Computed values

Crystal  Method  Remark  Theoretical gap without tail states [eV]
amorphous As18Se68.9S13.1  hybrid DFT (HSE06)  a learned potential made the glass  2.20
amorphous Ge28Sb17Te55  hybrid DFT (HSE06)  a learned potential made the glass  1.20
amorphous As27Si13Ge5Te28.6Se26.4  hybrid DFT (HSE06)  a learned potential made the glass  1.87
amorphous Ge19Se81  hybrid DFT (HSE06)  a learned potential made the glass  2.35
amorphous Ge40S37.2Se22.8  hybrid DFT (HSE06)  a learned potential made the glass  2.39
amorphous Ge18Ga13Te55.2Se13.8  hybrid DFT (HSE06)  a learned potential made the glass  1.41
amorphous Si20Ge13.5Se47.2S19.3  hybrid DFT (HSE06)  a learned potential made the glass  2.77
amorphous Ge17Te83  r2SCAN+D3  a learned potential made the glass  0.94
amorphous As59Se33.2Te7.8  r2SCAN+D3  a learned potential made the glass  1.44
amorphous As47Sb11.5Se41.5  r2SCAN+D3  a learned potential made the glass  1.48
amorphous Ge35As15Se39Te11  r2SCAN+D3  a learned potential made the glass  1.39
amorphous As27Se40.9Te32.1  hybrid DFT (HSE06)  a learned potential made the glass  1.74
amorphous As24Sb23Ge11.5S41.5  hybrid DFT (HSE06)  a learned potential made the glass  1.91
amorphous Ge29As27Se44  hybrid DFT (HSE06)  a learned potential made the glass  1.85
amorphous As27Ge18Si11Te36.1Se7.9  hybrid DFT (HSE06)  a learned potential made the glass  1.57
amorphous As24Ge11.5Sb10Te42S12.5  hybrid DFT (HSE06)  a learned potential made the glass  1.53
amorphous Sb25Ga15Te60  r2SCAN+D3  a learned potential made the glass  1.11
amorphous Ge32Te51.7S16.3  hybrid DFT (HSE06)  a learned potential made the glass  1.54
amorphous Ge40Si11Se32.8Te16.2  r2SCAN+D3  a learned potential made the glass  1.41
amorphous Ge31Si15Sb14Se20.4S19.6  hybrid DFT (HSE06)  a learned potential made the glass  1.74
amorphous As31Ge18Te41.8Se9.2  hybrid DFT (HSE06)  a learned potential made the glass  1.48
amorphous Ge9Si9S82  hybrid DFT (HSE06)  a learned potential made the glass  3.41
amorphous As42Ge18Te40  hybrid DFT (HSE06)  a learned potential made the glass  1.42
amorphous As40S49.8Se10.2  hybrid DFT (HSE06)  a learned potential made the glass  2.61